We ran rev-vdW-DF2 on CuAgC$_8$N$_6$ (Cm) and found that its enthalpy of formation is 0.4 eV atom⁻¹.
We ran r2SCAN on Ta$_2$CrPd$_9$ (P4/mmm) and found that its enthalpy of formation is -0.4 eV atom⁻¹.
When Ba$_2$GaSbO$_6$ (Fm$\bar{3}$m) is calculated with PBEsol, the enthalpy of formation is -2.3 eV atom⁻¹.
When CaCu$_6$As$_2$ (P4/mmm) is calculated with HSE06 (remark: doubtful: it includes the strain energy of another functional's geometry), the enthalpy of formation is -0.3 eV atom⁻¹.
We ran WC on La$_3$Mg$_4$Y (P4/mmm) and found that its enthalpy of formation is -0.1 eV atom⁻¹.
We ran WC on Pb$_2$NbO$_4$ (I4/mmm) (remark: doubtful: it includes the strain energy of another functional's geometry) and found that its enthalpy of formation is -1.7 eV atom⁻¹.
When CdBi2S4 (R-3m) is calculated with HSE06+D3(BJ), the enthalpy of formation is -0.6 eV atom⁻¹.
We ran LAK on VCrFe (P4/nmm) (remark: doubtful) and found that its enthalpy of formation is 0.1 eV atom⁻¹.
When MoNb$_2$WSe$_8$ (Pmm2) is calculated with rVV10, the enthalpy of formation is -0.7 eV atom⁻¹.
We ran r2SCAN on CoAu2AgIn (P3m1) (remark: doubtful: it includes the strain energy of another functional's geometry) and found that its enthalpy of formation is 0.1 eV atom⁻¹.
We ran PET-OMat-S (machine-learned potential) on CrCu$_5$As (P4/mmm) (remark: not the ground state; doubtful: it relaxed to a cell whose proportions differ from the given one's by over 8%) and found that its enthalpy of formation is 0.2 eV atom⁻¹.
When Ba$_4$RhP (C2/m) is calculated with PBEsol, the enthalpy of formation is -0.5 eV atom⁻¹.